First-principles data

According to RPBE//rev-vdW-DF2, SiH2Cl adsorbed on Si-terminated C54-TiSi2(111) precovered with 4.4 CH3CH(CH3)O per nm² (1.36 nm² cell) (remark: the same calculation in rev-vdW-DF2 missed its lab check on clean surfaces; the surface itself rearranges; the layer rearranges into a higher form than its reference, and a lower one may exist; the layer has a lower arrangement that the search missed; the search may have missed a lower arrangement of the layer) has a formation energy (against SiH4(g), HCl(g) and H2(g)) of 1.04 eV. At the rev-vdW-DF2 level, the H_Al defect in the topmost plane of the Al-terminated (100) surface of RuAl (H sits at the side of the vacancy, whose formation is included) (remark: this method missed its lab check on pure metals) shows a substitution energy (H taken from gaseous ½ H2, Al returned to solid Al) of 1.76 eV and a segregation energy (from the like site 5.8 Å deep, negative if this site is favored) of -2.21 eV. According to RPBE at r²SCAN's lattice, the H_i-C_O associate in ferroelectric orthorhombic HfO2 (charge +1, at a 3-fold site of O, C1 symmetry, local vibrational mode: the 2nd highest of 4, a bend or wag of H across its bond to C) has a harmonic wavenumber of 1202 cm-1. At the r²SCAN+rVV10 level, the reaction Et* + H* → C2H6 (ligand's removal by adsorbed hydrogen; following C2H6 → Et* + H*) on adsorbate-free Ta(110) (1.23 nm² cell) (remark: not checked against measurements) shows an activation barrier of 1.94 eV and a reverse barrier (from the adsorbed products) of 0.38 eV. At the r²SCAN+rVV10 level, the band of the O-H stretch of hydrogen-bonded OH bonded to Hf and Si (one mode per cell) at the reacting site before the step O-HfCl3* + H2O2 → O-HfCl2(OOH)* + HCl (earlier: HfCl4 binds at O-H and loses Cl as HCl) on SiO2(101) (α-cristobalite, 4.9 single silanols/nm²) (1.6 nm² cell) (remark: not checked against measurements) shows an infrared intensity (per cell, field normal to the surface) of 0.2 km/mol. At the hybrid DFT (HSE06) level, Ga on Al's site next to N on O's site in alpha-Al2O3 (R-3c) (charge 0, spin 1/2, about C1 symmetry, nucleus: O with 4 Al at 1.86 to 1.97 Å, 2.83 Å from the atom with the most spin) shows an isotropic ¹⁷O hyperfine coupling a of -3.45 MHz, an axial ¹⁷O hyperfine coupling b (A∥ = a + 2b) of -2.56 MHz, a quadrupole coupling eQVzz/h of ¹⁷O of 2.36 MHz, a field-gradient asymmetry η of 0.55, a net spin on the atom (in its Voronoi cell) of 0.013 electrons and a net s spin on the atom (in its PAW sphere) of 0.001 electrons. According to rev-vdW-DF2//r²SCAN+rVV10, the etch step (*Ge)2(*GeH)Ge• + CF3I(g) → (*Ge)2(*GeH)GeI + CF3(g) (the dangling bond taking I from CF3I) on Ge(100)-(2×1), with one H on each dimer atom (1.28 nm² cell) (remark: not checked against measurements) has an adsorption energy before reaction (negative if bound) of -0.49 eV, a reaction energy (from the separated reactants to the separated products) of -0.24 eV, a reaction energy (from the separated reactants to the adsorbed products, before desorption) of -0.40 eV and a desorption energy of the gaseous product of 0.16 eV. According to hybrid DFT (HSE06), interstitial Cl in diamond cubic Si (Fd-3m) (charge 0, spin 1/2, about C2 symmetry, nucleus: Si with 4 Si at 2.36 Å, 5.04 Å from the atom with the most spin, mean of 2 alike) (remark: the cell is far too small for this state; sensitive to the k-mesh) has a net spin on the atom (in its Voronoi cell) of 0.004 electrons and a net s spin on the atom (in its PAW sphere) of 0.002 electrons. According to RPBE on rescaled r²SCAN geometries, interstitial H paired with F sitting off-centre in the Ru vacancy in Ru (P63/mmc) (96-site supercell, 2.23 Å apart, sharing no host neighbours, F beside 3 Ru, H beside 5 Ru) (remark: not checked against measurements; may include binding to the vacancy beside F; the interaction reaches far, so further shells and periodic images may matter) has a binding energy (positive if they attract) of 0.417 eV. At the HSE06 + one-dimensional multiphonon theory level, the F_i-V_Si associate in 4H-SiC (P63mc) (on the quasi-cubic site of Si, net spin 1 μB at charge -2 and 0 μB at charge -3) (remark: such values missed their lab check badly, and real capture can be far faster) shows a direct multiphonon capture cross-section at 300 K (electron capture at charge -2) of 2e-19 cm², a direct multiphonon capture cross-section at 150 K (electron capture at charge -2) of 1.8e-20 cm², a direct multiphonon capture cross-section at 450 K (electron capture at charge -2) of 5.7e-19 cm², a direct multiphonon capture coefficient at 300 K (electron capture at charge -2) of 3.9e-12 cm³/s and an activation energy of the capture cross-section near 300 K (electron capture at charge -2) of 0.08 eV. At the r²SCAN+rVV10 level, the reaction NMe2* → MeN=CH2* + H* (ligand's decomposition on a metal; following HNMe2 → NMe2* + H) on adsorbate-free Cu(111) (0.88 nm² cell) shows a Bader charge of the reacting C atom at the transition state of 0.48 e, a Bader charge of the reacting N atom at the transition state of -1.16 e and a Bader charge of the reacting H atom at the transition state of -0.17 e. According to r²SCAN+rVV10//rev-vdW-DF2, the reaction Ir(MeCp)(cod)* → Ir(cyclo[CCH2CH2CHCHCH2CH2CH])(MeCp)* + H* on Ir(111) precovered with 3.7 N per nm² (1.61 nm² cell, cod: 1,5-cyclooctadiene) (remark: this method puts whole depositions too far uphill; an adsorbate's ring lies on the surface, and has nearly left its metal) has a reaction energy (each species adsorbed separately) of -2.21 eV. At the hybrid DFT (HSE06) level, the Y_Zr-F_O associate in baddeleyite (ZrO2) (charge -1, spin 1/2, on the O site with 3 Zr at a mean 2.09 Å, about C1 symmetry, nucleus: Zr with 7 O at 2.08 to 2.26 Å, 3.24 Å from the atom with the most spin) shows a net spin on the atom (in its Voronoi cell) of 0.167 electrons, a net s spin on the atom (in its PAW sphere) of 0.012 electrons, a net p spin on the atom (in its PAW sphere) of 0.001 electrons, a net d spin on the atom (in its PAW sphere) of 0.116 electrons and a net f spin on the atom (in its PAW sphere) of 0.001 electrons. According to r²SCAN on HSE06 geometries, Pt_Hf in HfZrO4 (Pc) (polar orthorhombic phase, Hf and Zr in alternate (001) planes, charge +1, spin 1/2, about C1 symmetry, nucleus: O with 1 Pt at 1.92 Å, 1 Zr at 2.38 Å and 1 Hf at 2.43 Å, with the most spin) (remark: in a test radical the isotropic part was over 25% off the all-electron value) has an isotropic ¹⁷O hyperfine coupling a of -65.6 MHz and an axial ¹⁷O hyperfine coupling b (A∥ = a + 2b) of -77.1 MHz. At the ωB97M-V/SMD//B3LYP-D4 level, the first intermediate in the aqueous cleavage of the Ta-O bond of TaO(OH)2-OTaO(OH)2 (a cluster model of Ta2O5) by oxalic acid (3 further explicit waters, etchant at 1 mol/L, a path on which the metal first binds the new group; at this point: with the bond whole and a new group other than water on the metal) shows a Ta-O Wiberg bond order (bond to the leaving group) of 0.83, an intrinsic atomic orbital charge on the central Ta of 2.00 e and an intrinsic atomic orbital charge on the leaving O of -0.79 e. According to optB86b-vdW on r²SCAN geometries, vacancy-assisted In migration in Ti2AlN (P63/mmc) (on Al's site, paired with a vacancy of Al) (remark: not checked against measurements) has a solute-vacancy binding energy (positive if they attract) of 0.14 eV. According to rev-vdW-DF2, the bond scission of adsorbed Ti(CH3)Cl3 that gives TiCl3* and CH3* on the Al-terminated (110) surface of Al3Ti (remark: the program warned about an electronic state) has a Ti-C distance in the transition state (breaking bond) of 3.61 Å, a magnitude of the transition state's imaginary frequency (rigid slab) of 67 cm-1, a net Bader charge on the adsorbate in the transition state of -1.83 e and a zero-point correction to the forward barrier of -0.05 eV. According to DFT (r2SCAN), HfSi2 (Cmcm) (C49 structure, axes c < a < b, in tension along [100], other stresses relaxed) has a volume change (at 1% tensile strain) of 0.4 %, a volume change (at 2.5% tensile strain) of 1.1 %, a volume change (at 5% tensile strain) of 2.2 %, a volume change (at 7.5% tensile strain) of 3.3 % and a volume change (at 10% tensile strain) of 4.5 %. At the r²SCAN with HSE06 band edges level, Co_Sc in bixbyite Sc2O3 (on the 8a site with 6 O neighbours at a mean 2.12 Å, in the growth that favours it most, with chemical potentials relative to the elements of -1.77 eV for Co and -8.01 eV for Sc) (remark: the defect may not keep this charge in a larger cell; not checked against measurements) shows a formation energy with Fermi level at valence band top (charge +3) of -0.88 eV. According to r²SCAN+rVV10 on rescaled r²SCAN geometries, S trapped at a vacancy of Si in WSi2 (I4/mmm) (S next to 5 W and 9 Si, including the vacancy's formation, S taken from H2S with release of H2, removed Si referred to the pure element) (remark: not checked against measurements; vacancy energies converge slowly with the cell's size in this crystal) has a solution energy (without zero-point energy) of 2.12 eV and a solution energy (with zero-point energy from r2SCAN) of 2.04 eV. At the binary-encounter-Bethe (BEB) theory on G0W0 levels//ωB97X-D3(BJ) level, gaseous FeCp(CO) (name: carbonyl(cyclopentadienyl)iron) (remark: not checked against measurements) shows an electron-impact ionization rate coefficient (Maxwellian electrons, kT = 2 eV) of 9.1e-16 m³/s, an electron-impact ionization rate coefficient (Maxwellian electrons, kT = 3 eV) of 5.4e-15 m³/s, an electron-impact ionization rate coefficient (Maxwellian electrons, kT = 5 eV) of 2.8e-14 m³/s and an electron-impact ionization rate coefficient (Maxwellian electrons, kT = 10 eV) of 1.3e-13 m³/s. At the transition-state theory on r²SCAN+rVV10 level, the ligand transfer F* + Hacac → acac* + HF, which hands acac to a top Si atom (originally bonded to 3 N and 1 F) on β-phase Si3N4(0001) with surface densities of 6.0 nm⁻² for fluorine and 6.0 nm⁻² for NH (1.50 nm² cell) (remark: this method missed its lab check on barriers) shows a log10 of the rate constant of crossing the barrier in s⁻¹ (from the adsorbed state, 150 °C) of -10.4, a log10 of the rate constant of crossing the barrier in s⁻¹ (from the adsorbed state, 250 °C) of -6.0 and a log10 of the rate constant of crossing the barrier in s⁻¹ (from the adsorbed state, 350 °C) of -3.0. According to optB86b-vdW on r²SCAN geometries, Mn_Si in NbSi2 (P6222) (remark: not checked against measurements) has a solution energy (against bulk Mn and bulk Si) of 1.46 eV. At the r²SCAN+rVV10 level, B1 MgO in which 2 Mg atoms are replaced by Al and 2 O atoms by N, in 16 formula units (lowest arrangement found, stress-free, space group Fmmm, pseudocubic axes a ≤ b ≤ c) (remark: not checked against measurements) shows a lattice constant a of 4.175 Å, a lattice constant b of 4.175 Å, a lattice constant c of 4.176 Å, a volume per formula unit of 18.19 Å³ and a largest deviation of a cell angle from 90° of 0.2 degrees. At the HSE06 on r²SCAN geometries level, R3m InGaZnO4 with 2.78% of the O atoms replaced by Br (1.4×10²¹ cm⁻³) (crystal with Ga and Zn in separate layers, periodic array of neutral dopants, site beside 1 Ga and 3 Zn, at the undoped r2SCAN lattice, site symmetry m, no spin-orbit coupling) (remark: not checked against measurements) shows a Fermi level above the conduction band edge (undoped host with as many electrons in rigid bands) of 1.329 eV and a density of states at the Fermi level (undoped host with as many electrons in rigid bands) of 2e+21 per eV per cm³. According to LAK on r²SCAN geometries, an O atom (bonded to 2 Ga and 1 Zn; 3.74 Å from the defect) at an O vacancy holding one H (charge +1; as H on metal; the missing O was bonded to 3 Ga; nearest metals Ga at 1.9 Å, Ga at 2.0 Å, Ga at 2.1 Å, Ga at 3.0 Å and Ga at 3.5 Å) in amorphous gallium-zinc oxide (5:1 Ga:Zn) (remark: such values missed their lab check; a learned potential made the glass; the sign means little, as η is near 1) has a quadrupole coupling C_Q of ¹⁷O of -5.08 MHz. At the ωB97M-V/SMD//B3LYP-D4 level, the aqueous cleavage of the Si-O bond of SiF3-OSi(OH)3 (a cluster model of SiO2) by acid hydrolysis with H3O⁺ (6 further explicit waters, etchant at 1 mol/L, associative path) (remark: this method missed its lab check; probably too high, as the hydronium must stay beside the bond) shows a Gibbs energy of the reactant complex relative to the separated reactants (25 °C) of 19.8 kJ/mol, a Gibbs energy of the first intermediate relative to the separated reactants (adduct, 25 °C) of 19.4 kJ/mol, a Gibbs energy of the second transition state relative to the separated reactants (H transfer, 25 °C) of 45.1 kJ/mol, a Gibbs energy of the second intermediate relative to the separated reactants (adduct, 25 °C) of 40.7 kJ/mol, a Gibbs energy of the third transition state relative to the separated reactants (Si-O breaks, 25 °C) of 43.2 kJ/mol and a Gibbs energy of the product complex relative to the separated reactants (25 °C) of 35.0 kJ/mol. According to r²SCAN ΔSCF on r²SCAN+rVV10 geometries, a C atom (in C9H17N2Zr; bonded to H, 2 C and Zr; one of 5 alike) of the adsorbed product of the step ZrCp(NMe2)3 → Zr(C5H5)(NMe2)2* + NMe2* on bare wurtzite ZnO(10-10) (coverage 0.75 per nm²) (remark: its lab check passed, but had no case like this; the product may have lower forms) has a core-level C 1s binding energy (from the vacuum level of the adsorbate-free surface, calibrated to one measured line) of 290.44 eV. According to HSE06 (relaxed in HSE06), an interstitial N2 in amorphous InGaZnO_x (In:Ga:Zn = 4:2:3) (remark: a learned potential made the glass; not checked against measurements; a lower hop is often missed; one hop doesn't show how mobile it is) has a standard deviation over sites beside voids of the lowest single-hop barrier (charge 0, N2 moves to another place) of 0.66 eV. According to HISS, Cu_Si in zinc-blende SiGe (an ordered alloy, net spin 0 μB at charge -1 and 1 μB at charge -2) (remark: the spin is unsure; such barriers missed their lab check, and real ones can be far lower) has a classical capture barrier from the configuration-coordinate curves (electron capture at charge -1) of 0.61 eV, a Marcus capture barrier (electron capture at charge -1) of 0.49 eV and a Marcus capture barrier (hole capture at charge -2) of 1.36 eV. According to RPBE ΔSCF on r²SCAN+rVV10 geometries, a C atom (bonded to 3 H and N) of intact adsorbed HNEtMe on clean TiN(100) slab (coverage 0.86 per nm²) (remark: its lab check passed, but had no case like this; the hole is probably overscreened in this small cell) has a core-level C 1s binding energy (from the Fermi level, calibrated to one measured line) of 287.00 eV. According to LDA on r²SCAN+rVV10 geometries, a 8-cation-layer (11-20) free-standing slab of La2O3 in the hexagonal P-3m1 phase (indexed on a 3.9 × 3.9 × 6.1 Å cell, with 2 H2O taken up on each face per 41 Å² cell) (remark: not checked against measurements; sensitive to the arrangement of H) has a magnitude of the difference between its faces' vacuum levels of 0.01 eV.